First-principles data

When Ba2Zn2Bi3 (Cmcm) is calculated with r2SCAN+rVV10, the imaginary part of the interband dielectric function at 3 eV is 15 and the imaginary part of the interband dielectric function at 5 eV is 6.2.

When SrAu2Ga (Pnma) is calculated with r2SCAN meta-GGA, the imaginary part of the interband dielectric function at 3 eV is 11 and the imaginary part of the interband dielectric function at 5 eV is 4.8.

When NiCuZn2 (Pmmn) is calculated with r2SCAN meta-GGA, the imaginary part of the interband dielectric function at 3 eV is 12 and the imaginary part of the interband dielectric function at 5 eV is 7.3.

When ScCoPdAl (F-43m) is calculated with r2SCAN meta-GGA, the imaginary part of the interband dielectric function at 3 eV is 10 and the imaginary part of the interband dielectric function at 5 eV is 10.

When Pa2H2SeS (P-3m1) is calculated with r2SCAN meta-GGA, the imaginary part of the interband dielectric function at 3 eV is 3.9 and the imaginary part of the interband dielectric function at 5 eV is 9.0.

When Zr2Pt2In (P4/mbm) is calculated with r2SCAN meta-GGA, the imaginary part of the interband dielectric function at 0.5 eV is 37, the imaginary part of the interband dielectric function at 0.75 eV is 36, the imaginary part of the interband dielectric function at 1 eV is 43, the imaginary part of the interband dielectric function at 1.25 eV is 32, the imaginary part of the interband dielectric function at 1.5 eV is 25 and the imaginary part of the interband dielectric function at 2 eV is 17.

When Ca2PdGa2 (C2/m) is calculated with r2SCAN meta-GGA, the imaginary part of the interband dielectric function at 0.5 eV is 73, the imaginary part of the interband dielectric function at 0.75 eV is 51, the imaginary part of the interband dielectric function at 1 eV is 34, the imaginary part of the interband dielectric function at 1.25 eV is 24, the imaginary part of the interband dielectric function at 1.5 eV is 18 and the imaginary part of the interband dielectric function at 2 eV is 13.

We ran r2SCAN meta-GGA on Ti3Co2Ag (P4/mmm) and found that its imaginary part of the interband dielectric function at 3 eV is 23 and its imaginary part of the interband dielectric function at 5 eV is 9.7.

When La3NiZn (C2/m) is calculated with r2SCAN meta-GGA, the imaginary part of the interband dielectric function at 0.5 eV is 87, the imaginary part of the interband dielectric function at 0.75 eV is 58, the imaginary part of the interband dielectric function at 1 eV is 45, the imaginary part of the interband dielectric function at 1.25 eV is 42, the imaginary part of the interband dielectric function at 1.5 eV is 35 and the imaginary part of the interband dielectric function at 2 eV is 25.

When Ti4Ni4Ge7 (I4/mmm) is calculated with r2SCAN meta-GGA, the imaginary part of the interband dielectric function at 0.5 eV is 62, the imaginary part of the interband dielectric function at 0.75 eV is 47, the imaginary part of the interband dielectric function at 1 eV is 40, the imaginary part of the interband dielectric function at 1.25 eV is 29, the imaginary part of the interband dielectric function at 1.5 eV is 24 and the imaginary part of the interband dielectric function at 2 eV is 17.

We ran r2SCAN meta-GGA on Ba2AuZnGe2 (P-6m2) and found that its imaginary part of the interband dielectric function at 0.5 eV is 17, its imaginary part of the interband dielectric function at 0.75 eV is 16, its imaginary part of the interband dielectric function at 1 eV is 12, its imaginary part of the interband dielectric function at 1.25 eV is 20, its imaginary part of the interband dielectric function at 1.5 eV is 17 and its imaginary part of the interband dielectric function at 2 eV is 14.

When C15 YIr2 (Fd-3m) is calculated with r2SCAN meta-GGA, the imaginary part of the interband dielectric function at 0.5 eV is 80, the imaginary part of the interband dielectric function at 0.75 eV is 75, the imaginary part of the interband dielectric function at 1 eV is 63, the imaginary part of the interband dielectric function at 1.25 eV is 50, the imaginary part of the interband dielectric function at 1.5 eV is 42 and the imaginary part of the interband dielectric function at 2 eV is 38.

When Pd5InGe (P4/mmm) is calculated with r2SCAN meta-GGA, the imaginary part of the interband dielectric function at 0.5 eV is 15, the imaginary part of the interband dielectric function at 0.75 eV is 24, the imaginary part of the interband dielectric function at 1 eV is 44, the imaginary part of the interband dielectric function at 1.25 eV is 24, the imaginary part of the interband dielectric function at 1.5 eV is 26 and the imaginary part of the interband dielectric function at 2 eV is 23.

We ran r2SCAN+rVV10 on Pd2RhTe6 (C2/m) and found that its imaginary part of the interband dielectric function at 3 eV is 10 and its imaginary part of the interband dielectric function at 5 eV is 4.9.

We ran r2SCAN meta-GGA on Y2CuGa (Fm-3m) and found that its imaginary part of the interband dielectric function at 0.5 eV is 30, its imaginary part of the interband dielectric function at 0.75 eV is 49, its imaginary part of the interband dielectric function at 1 eV is 20, its imaginary part of the interband dielectric function at 1.25 eV is 20, its imaginary part of the interband dielectric function at 1.5 eV is 23 and its imaginary part of the interband dielectric function at 2 eV is 18.

We ran r2SCAN meta-GGA on BaRu2B2 (I4/mmm) and found that its imaginary part of the interband dielectric function at 3 eV is 8.5 and its imaginary part of the interband dielectric function at 5 eV is 8.1.

We ran r2SCAN meta-GGA on Y2Zn3Ga (Pmm2) and found that its imaginary part of the interband dielectric function at 0.5 eV is 41, its imaginary part of the interband dielectric function at 0.75 eV is 22, its imaginary part of the interband dielectric function at 1 eV is 15, its imaginary part of the interband dielectric function at 1.25 eV is 20, its imaginary part of the interband dielectric function at 1.5 eV is 22 and its imaginary part of the interband dielectric function at 2 eV is 9.5.

When CuAu2Ga2 (Cmc21) is calculated with r2SCAN meta-GGA, the imaginary part of the interband dielectric function at 0.5 eV is 87, the imaginary part of the interband dielectric function at 0.75 eV is 74, the imaginary part of the interband dielectric function at 1 eV is 57, the imaginary part of the interband dielectric function at 1.25 eV is 39, the imaginary part of the interband dielectric function at 1.5 eV is 28 and the imaginary part of the interband dielectric function at 2 eV is 22.

When YPd7Ge2 (I4/mmm) is calculated with r2SCAN meta-GGA, the imaginary part of the interband dielectric function at 3 eV is 14 and the imaginary part of the interband dielectric function at 5 eV is 7.5.

When LaNbPO (P4/nmm) is calculated with r2SCAN meta-GGA, the imaginary part of the interband dielectric function at 3 eV is 7.9 and the imaginary part of the interband dielectric function at 5 eV is 11.

When scandium monogermanide (Cmcm) is calculated with r2SCAN meta-GGA, the imaginary part of the interband dielectric function at 3 eV is 12 and the imaginary part of the interband dielectric function at 5 eV is 12.

When Ba2ZnSn (Fm-3m) is calculated with r2SCAN meta-GGA, the imaginary part of the interband dielectric function at 0.5 eV is 39, the imaginary part of the interband dielectric function at 0.75 eV is 63, the imaginary part of the interband dielectric function at 1 eV is 35, the imaginary part of the interband dielectric function at 1.25 eV is 28, the imaginary part of the interband dielectric function at 1.5 eV is 14 and the imaginary part of the interband dielectric function at 2 eV is 23.

We ran r2SCAN+rVV10 on Y5Sb4Te (I4/m) and found that its imaginary part of the interband dielectric function at 0.5 eV is 1.0, its imaginary part of the interband dielectric function at 0.75 eV is 0.51, its imaginary part of the interband dielectric function at 1 eV is 0.97, its imaginary part of the interband dielectric function at 1.25 eV is 4.6, its imaginary part of the interband dielectric function at 1.5 eV is 6.8 and its imaginary part of the interband dielectric function at 2 eV is 10.

When La2PtSn3 (Pmm2) is calculated with r2SCAN meta-GGA, the imaginary part of the interband dielectric function at 0.5 eV is 44, the imaginary part of the interband dielectric function at 0.75 eV is 36, the imaginary part of the interband dielectric function at 1 eV is 30, the imaginary part of the interband dielectric function at 1.25 eV is 31, the imaginary part of the interband dielectric function at 1.5 eV is 24 and the imaginary part of the interband dielectric function at 2 eV is 19.

When CaLa3Zn2 (Pmc21) is calculated with r2SCAN meta-GGA, the imaginary part of the interband dielectric function at 0.5 eV is 62, the imaginary part of the interband dielectric function at 0.75 eV is 49, the imaginary part of the interband dielectric function at 1 eV is 43, the imaginary part of the interband dielectric function at 1.25 eV is 36, the imaginary part of the interband dielectric function at 1.5 eV is 30 and the imaginary part of the interband dielectric function at 2 eV is 21.

When RhNbO4 (Cmmm) is calculated with r2SCAN meta-GGA, the imaginary part of the interband dielectric function at 0.5 eV is 0.14, the imaginary part of the interband dielectric function at 0.75 eV is 0.63, the imaginary part of the interband dielectric function at 1 eV is 1.0, the imaginary part of the interband dielectric function at 1.25 eV is 2.4, the imaginary part of the interband dielectric function at 1.5 eV is 3.4 and the imaginary part of the interband dielectric function at 2 eV is 3.0.

When SrAu6Ge2 (C2/m) is calculated with r2SCAN meta-GGA, the imaginary part of the interband dielectric function at 3 eV is 10 and the imaginary part of the interband dielectric function at 5 eV is 5.6.

We ran r2SCAN meta-GGA on ScZr3 (P63/mmc) and found that its imaginary part of the interband dielectric function at 3 eV is 16 and its imaginary part of the interband dielectric function at 5 eV is 7.3.

We ran r2SCAN meta-GGA on ZrTiC2 (R-3m) and found that its imaginary part of the interband dielectric function at 3 eV is 13 and its imaginary part of the interband dielectric function at 5 eV is 10.

We ran r2SCAN meta-GGA on Zr4Ru7Si6 (Im-3m) and found that its imaginary part of the interband dielectric function at 3 eV is 22 and its imaginary part of the interband dielectric function at 5 eV is 13.

When Ni4IrPt5 (P4/mmm) is calculated with r2SCAN meta-GGA, the imaginary part of the interband dielectric function at 0.5 eV is 138, the imaginary part of the interband dielectric function at 0.75 eV is 76, the imaginary part of the interband dielectric function at 1 eV is 53, the imaginary part of the interband dielectric function at 1.25 eV is 42, the imaginary part of the interband dielectric function at 1.5 eV is 37 and the imaginary part of the interband dielectric function at 2 eV is 23.

We ran r2SCAN meta-GGA on NiRu2Ir3 (P21/m) and found that its imaginary part of the interband dielectric function at 0.5 eV is 231, its imaginary part of the interband dielectric function at 0.75 eV is 161, its imaginary part of the interband dielectric function at 1 eV is 122, its imaginary part of the interband dielectric function at 1.25 eV is 82, its imaginary part of the interband dielectric function at 1.5 eV is 61 and its imaginary part of the interband dielectric function at 2 eV is 42.